With r2SCAN meta-GGA, we obtain for a Bi substitutional on Al (next to 10 Al and 2 Mo) in Al5 Mo1 [R-3c] (x_Bi = 10%) a lattice constant a of 5.025 Å, a lattice constant c of 26.84 Å, a mean distance from the doped site to its 12 nearest neighbours of 2.913 Å and a change in volume per atom of 8.028 %.